r2SCAN-D4//ωB97X-D3(BJ) run on reactant complex of the gas-phase oxidative addition Rh(acac) + CH3OH → RhH(CH3O)(acac), triplet; acac: acetylacetonate (remark: not checked against measurements; a ground state's spin is unsure) finished: 298 K enthalpy referenced to the isolated reactants = -79.3 kJ mol⁻¹
optB88-vdW//rev-vdW-DF2 run on Al(CH3)2ClF(ads) + TiF3(ads) → Ti(CH3)F3(ads) + Al(CH3)ClF(ads) on Al-terminated γ-TiAl(110) (remark: the same calculation in rev-vdW-DF2 missed its lab check; the saddle is only one stage's, and another may be higher; the barrier may be too low, as DFT didn't follow the whole path; DFT didn't follow the whole path) finished: E_act vs. separately adsorbed reactants = 0.62 eV
DFT-PBEsol run on Mn_2 on clean monoclinic HfO2(-111), most stable structure located, not reacted with the substrate (remark: the same calculation in r2SCAN+rVV10 missed its lab check; rests on an intact structure that is metastable against reacting with the surface) finished: binding energy per atom relative to isolated adatoms (positive = bound) = 0.44 eV, energy cost of splitting off one atom as an isolated adatom = 0.87 eV
optB88-vdW//r2SCAN+rVV10 run on bare (0001) face of ruthenium, reaction HfCl4 → HfCl3* + Cl* at a full inhibitor layer of diethyl disulfide (bound by Et2S2 → 2 C2H5S*; 2.5 per nm²), less one molecule per cell,, 1.57 nm² periodic slab model (remark: not checked against measurements; from a constrained structure, not a true saddle; the inhibitors move aside, over an unknown barrier) finished: ΔE‡ relative to the separated reactants = -2.46 eV, reaction barrier from the adsorbed state = 0.25 eV, ΔE_TS, inhibited minus uninhibited surface, each at its best site = -0.22 eV
optB88-vdW//rev-vdW-DF2 run on CoCp(CO)2 adsorbed on Co/Si-terminated CoSi(100) (remark: the same calculation in rev-vdW-DF2 missed its lab check) finished: binding energy to the surface (negative if bound) = -2.27 eV, formation energy (reference phases: Co(s), CH4(g), H2O(g), H2(g)) = 7.30 eV
r2SCAN+rVV10 run on H-saturated Si(100)-2×1 (two H per dimer, one on each Si), band of the umbrella of CH3 bonded to N (4 modes per cell) at the reacting site after the step Si-H* + HfCp(NMe2)3 → Si-Hf(C5H5)(NMe2)2* + HNMe2, slab model with a cell area of 1.2 nm² (remark: the product may have lower forms) finished: harmonic wave number of the lowest-energy mode in the band = 1418 1/cm, highest harmonic frequency in the band = 1448 1/cm
r2SCAN on HSE06 geometries run on InGaZnO4 (space group P2/m), defect pair of a zinc-on-gallium antisite and a zinc-on-gallium antisite, Ga and Zn ordered in rows, charge 0, spin 1, about C2h symmetry, nucleus: O with 1 Ga at 1.88 Å and 3 Zn at 1.95 to 2.20 Å, 2.8 Å from the atom with the most spin, mean of 4 alike finished: ¹⁷O nuclear quadrupole coupling e²Qq/h = 3.85 MHz, integrated spin magnetization in the atom's Voronoi volume = 0.033 electrons
rev-vdW-DF2//r2SCAN+rVV10 run on TiN (100), bare, reaction [C4H9S]* + TiCl4 → Cl* + [C4H9S]TiCl3* at a full inhibitor layer of butanethiol (bound by BuSH → C4H9S* + ½ H2; 5.6 per nm²), 1.78 nm² periodic slab model (remark: not checked against measurements; a higher saddle may lie on the way; from a constrained structure, not a true saddle; the reference layer relaxed to a lower form; the top may be a constrained point on the way into the layer) finished: ΔE‡ relative to the separated reactants = 2.61 eV
DFT-r2SCAN run on extra Ca atom in ordinary-density amorphous SiO2 built by bond switching, charge state 0, ground-state site in each structural model, averaged over models (remark: the glass is a bond-switching model) finished: q_Bader(Ca) = 1.60 e, net magnetic moment (spin) = 0 Bohr magnetons
LC-ωPBE-D3(BJ)/SMD//B3LYP-D4 with no outer waters run on aqueous conversion of [Hf(HO2)2(O2)(OH)2]²⁻ (distorted pentagonal bipyramidal, singlet, ligand bound by 4 O and 1 OH, protonated at O and coordinated O) to [Hf(HO2)(O2)2(OH)]²⁻ (pentagonal bipyramidal, singlet, ligand bound by 5 O and 1 OH, protonated at coordinated O), balanced by liquid water; ligand, in any protonation state: peroxide (remark: not checked against measurements) finished: standard free energy change ΔG° at 25 °C = -1.4 kJ mol⁻¹
HSE06 on r2SCAN geometries run on amorphous In-Ga-O with In:Ga = 2:1, O atom (bonded to 3 In and 1 Ga; 3.88 Å from the defect) at interstitial H (charge -1; as H on metal; nearest metals In at 1.9 Å, In at 1.9 Å, Ga at 2.5 Å, Ga at 2.6 Å and In at 3.2 Å) (remark: such values missed their lab check; a learned potential made the glass; usually not the lowest form at this charge; includes a lasting rearrangement of the glass) finished: ¹⁷O quadrupolar coupling constant C_Q = 2.82 MHz
transition-state theory on ωB97M-V//PBE0-D3(BJ) run on the gas-phase reaction Co(MeCp)(C2H4)2 + NH3 → Co(NH2)(C2H4)2 + MeCpH (remark: not checked against measurements; spin-contaminated; the products need a change of spin; the barrier from the reactants' complex may be much higher) finished: log10 of the effective first-order rate constant in s⁻¹ for 100 Pa of coreactant at 200 °C = -17.1, log10 of the effective first-order rate constant in s⁻¹ for 100 Pa of coreactant at 300 °C = -13.4, log10 of the effective first-order rate constant in s⁻¹ for 100 Pa of coreactant at 400 °C = -10.9